Formula, Space group, System, Method, Remark, Vacuum work function [eV]
TiPdSi2(010) surface, "P21/m, No. 11", slab thickness = 7.0 Å, GGA-PBEsol, -, 4.5
WMoTe4, -, "bromine-for-tellurium substitution (next to 2 Mo and 1 W) in a sheet, 12.5% Br substitution", GGA-PBEsol, doubtful, 4.1
vanadium diantimonide (VSb2), "I4/mcm, No. 140", "(101) surface plane, slab thickness = 6.3 Å", DFT-LDA, -, 4.7
AgAl3(110) surface, "P2/c, No. 13", slab thickness = 14.3 Å, DFT-LDA, -, 4.4
SiTiN2(11-20) surface, "R-3m, No. 166", slab thickness = 8.3 Å, GGA-PBE, -, 4.2
PdNiSi2, Pmc21, "(010) surface, 17.8 Å film", GGA-PBE, -, 4.3
orthorhombic NiGe, Pnma, "(100) surface, 5.3 Å film", r²SCAN, -, 4.6
iron selenide (FeSe), -, "phosphorus-for-selenium substitution in a sheet, 5.56% P substitution", DFT-LDA, doubtful, 4.6